Simulation summary

1. Mg₂O₄Si (space group P-3m1): LDA calculated band-gap energy 4.79 eV [measured: Mg2O4Si (forsterite, Pnma): band gap 8.7 eV (300 K, normal-incidence specular reflectance)]